Formula & Space group & System & Method & Calculated E$_{gap}$ [eV] \\
\hline
Bi2RuAlO6 & Fm-3m & - & LDA & 0.00 \\
monoclinic C$_2$N$_4$Nb$_3$Ta$_3$ & Cm & +2% biaxial strain in the (001) plane, other dimensions held & r²SCAN & 0.00 \\